First-principles data

crystal & system & method & remark & Ga-O bond length (min) [Å] & length of the longest gallium–oxygen bond [Å] & Ga–N bond length to the adsorbate [Å] \\
\hline
clean surface of InGaZnO$_{4}$ in the amorphous phase & surface Ga atom (bonded to 4 O, and to N of the adsorbate; 1.7 Å below the adsorbate-free surface's top heavy atom) beside intact adsorbed ZrCp(NMe2)3, adsorption density 0.86 nm⁻² & r2SCAN+rVV10 & one small patch, and a learned potential made the glass; at best metastable, as a reacted form is lower & 1.85 & 2.12 & 1.99 \\